Simulation summary

Calculations on ZnGeN2 (space group I-42d) with r²SCAN yield a formation energy per atom of -0.33 eV/atom.